Simulation summary

According to PBEsol, Fe2PtNi(110) in Pmmm (film 6.3 angstroms in thickness) has a work function of 5.1 eV.
At the PET-OMat-S (machine-learned potential) level, the (11-20) surface of ilmenite-type LiTaO3 in R-3 (7.9 Å film) shows a surface energy of 0.9 J/m².
According to HSE06@PBE, GeSi2(010) in Imm2 (5.9 Å thick hydrogen-passivated film) has a computed band gap of 2.2 eV.
At the PET-OMat-S (machine-learned potential) level, Ag2Cu3NiSn2 in Amm2 shows a shear modulus (Hill average) of 29.77 GPa, a Young's modulus (Hill average) of 81.01 GPa and a Poisson's ratio (Hill average) of 0.361.
According to LDA, LuTlAsCl in R3m has a hole mass (harmonic mean over directions) of 0.814 m_e.
At the PET-OMat-S (machine-learned potential) level, a neutral missing platinum atom in MnPtSb in F-43m (24-atom cell, chemical potentials of the pure elements) shows a formation energy of 2.0 eV.
According to LDA, GaAl2As3(100) in I-4m2 (film 10.0 angstroms in thickness) (remark: doubtful: it includes the strain energy of another functional's geometry) has a surface energy of 0.9 J/m².
According to r2SCAN, bismuth incorporated on the tellurium sublattice (6-fold site) in Sn2GeSeTe2 in P3m1 (1 of 8 replaced) has a substitution energy of 1.0 eV.
At the PBE level, the (100) surface of Ga5P3As2 in I-4m2 (7.9 Å film) shows a computed smallest direct gap of 1.357 eV. Experiment gives GaP0.6As0.4 (alloy, F-43m) a smallest direct gap of 2.16 eV (polycrystal, 1e+17 carriers per cm³, 300 K, electroreflectance).
According to PW91, pyrite PdSe2(100) (film 9.5 angstroms in thickness) (remark: doubtful: it includes the strain energy of another functional's geometry) has a surface energy of 0.1 J/m².
According to LDA, PtNiSi2(010) in Pmn2_1 (film 10.8 angstroms in thickness) (remark: doubtful: it includes the strain energy of another functional's geometry) has a surface energy of 2.3 J/m².
According to r2SCAN+rVV10, a free-standing 2D crystal of WTeSe in Pm (1-layer-thick film) (remark: doubtful: the gap is so narrow that the bands may be crossed or inverted) has a computed smallest direct gap of 0.340 eV.
At the PBEsol level, the (010) surface of CdSb in Pbca (12.4 Å film) shows an ionization potential of 4.4 eV.
According to PBE, the (110) surface of ZrMnAuIn in P4mm (9.8 Å film) has a net magnetic moment of 0.7 μB per atom.
According to PET-OMAD-S (machine-learned potential), a neutral missing tin atom in NaCl-type SnSb (Sb-rich case, periodic cell with 32 atoms) has a formation energy of 1.3 eV.
At the PBE level, AuCuIn8 in C222 shows a lattice constant a of 6.456 Å, a lattice constant b of 11.90 Å, a lattice constant c of 6.462 Å, a density of 7.886 g/cm³, a mean distance to the nearest neighbour of 2.792 Å and a shortest distance between two atoms of 2.777 Å.
According to MACE-MPA-0 (machine-learned potential), CrMo3C2N2(11-20) in P-3m1 (film 4.2 angstroms in thickness) has a surface energy of 2.1 J/m².
According to PBE, a slab model of the (001) surface of LiZn (approx. thickness 7 Å, Ag instead of the outermost Li) (remark: doubtful) has a density of states within about 0.2 eV of the Fermi level of 0.378 states/eV per atom.
According to PBE+D3(BJ), BiSbS2Te in P2/m has a volume of 27 Å³ per atom.
At the LDA level, a free-standing 2D crystal of ZrTiTe4 in P2/m (2-layer) (remark: doubtful) shows a density of states within about 0.2 eV of the Fermi level of 0.363 states/eV per atom.
At the r2SCAN level, arsenic incorporated on the sulfur sublattice in a sheet of WS2 (1 of 24 replaced) shows a computed widest gap near the Fermi level of 1.852 eV and a computed gap between filled and empty levels of 0.000 eV.
According to PBEsol, a neutral Cd vacancy in MgCdZn2O4 in Pm (32-atom cell) has a net spin moment of the cell of 1.994 μB and a largest spin moment on one atom of 0.293 μB.
According to PBEsol, FeB-type TiSi(001) (film 9.9 angstroms in thickness) has a work function of 4.1 eV.
According to r2SCAN, the (010) surface of MgZnO2 in Pmc21 (11.2 Å film) has a mean distance to the nearest neighbour of 1.927 Å, a distance between the film's outermost nuclei of 9.293 Å and a shortest distance between two atoms of 1.881 Å.